Bi$_x$Sc$_{1-x}$FeO$_3$ (x = 0.75) (R3c, rhombohedral), random-alloy phase by r2SCAN+U => heat of mixing 32.0 meV/atom, Ω (regular solution model) 0.853 eV per shared site, net spin moment m$_s$ 0.00 μB/atom, calculated density 7.49 g cm⁻³, excess volume over the linear Vegard interpolation between end members -0.5 %
Sb$_2$S$_{1.5}$Se$_{1.5}$ (Pnma, orthorhombic), random-alloy phase by r2SCAN+rVV10 => heat of mixing 5.7 meV/atom, Ω (regular solution model) 0.038 eV per shared site, calculated density 5.16 g cm⁻³, excess volume over the linear Vegard interpolation between end members 0.6 %
Ti$_x$Cr$_{1-x}$Rh$_3$ (x = 0.75) (Pm-3m, cubic), random-alloy phase by r2SCAN => heat of mixing 6.9 meV/atom, Ω (regular solution model) 0.147 eV per shared site, calculated density 10.72 g cm⁻³, excess volume over the linear Vegard interpolation between end members 0.0 %
Sr2Mo0.25Ru0.75O4 (I4/mmm), random alloy by r2SCAN+U (remark: One of its two starts of the spins gave no result, and may have been far lower, so its energies are only upper limits) => heat of mixing -8.3 meV/atom, Ω (regular solution model) -0.312 eV per shared site, net spin moment m$_s$ 0.18 μB/atom, calculated density 5.82 g cm⁻³, excess volume over the linear Vegard interpolation between end members -0.3 %
Mo0.75Zr0.25S2 (R3m), random alloy by r2SCAN+rVV10 => heat of mixing 72.3 meV/atom, Ω (regular solution model) 1.157 eV per shared site, net spin moment m$_s$ 0.02 μB/atom, calculated density 4.65 g cm⁻³, excess volume over the linear Vegard interpolation between end members -1.1 %
(Lu$_x$Dy$_{1-x}$)$_2$O$_3$ (x = 0.25) (Ia-3, cubic), random-alloy phase by r2SCAN => heat of mixing 2.0 meV/atom, Ω (regular solution model) 0.027 eV per shared site, calculated density 8.61 g cm⁻³, excess volume over the linear Vegard interpolation between end members 0.0 %
Zr$_x$Cr$_{1-x}$O$_2$ (x = 0.938) (P2$_1$/c, monoclinic), random-alloy phase by r2SCAN => heat of mixing 15.4 meV/atom, Ω (regular solution model) 0.790 eV per shared site, net spin moment m$_s$ 0.04 μB/atom, calculated density 5.71 g cm⁻³, excess volume over the linear Vegard interpolation between end members 0.9 %
Mg$_x$Zn$_{1-x}$Se (x = 0.889) (F-43m, cubic), random-alloy phase by r2SCAN+rVV10 => heat of mixing 5.3 meV/atom, Ω (regular solution model) 0.107 eV per shared site, calculated density 3.50 g cm⁻³, excess volume over the linear Vegard interpolation between end members 0.0 %